DFT results

formula	space group	case	theory	result
CsTiI3	P63/mmc	-	PBEsol	cell volume per atom 36.6 Å^3/atom
cubic CsNa$_2$Sb	Fm$\bar{3}$m, no. 225	-	LDA	direction-averaged hole mass m$_h$ (harmonic mean) 0.200 m_e; G$_{VRH}$ 11.10 GPa; Young's modulus (Voigt–Reuss–Hill average) 28.53 GPa; C$_{11}$ 45.07 GPa; C$_{12}$ 10.57 GPa
Ca2Rh	I4/mmm	-	PET-OMat-S (machine-learned potential)	Debye temperature from elastic constants 217.5 K
monoclinic MgBi$_2$O$_4$	C2/m, no. 12	at 4.5 GPa	HSE06	longest O–neighbour distance in the first coordination sphere 2.321 Å; relative volume change -7.487 %
tetragonal ordered TiGe$_{0.5}$Si$_{0.5}$O$_4$	I$\bar{4}$, no. 82	-	PBEsol	cell volume per atom 9.1 Å^3/atom
AgF2H	R-3m	at 8 GPa	HSE06	calculated band-gap energy 3.40 eV
tetragonal Ir$_3$Co$_2$	I4/mmm, no. 139	-	PET-OMat-S (machine-learned potential)	K$_0$ 249 GPa
tetragonal EuAgTeF	P4/nmm, no. 129	uniaxial strain ∥ [110]: +3%	r2SCANh	calculated band-gap energy 1.35 eV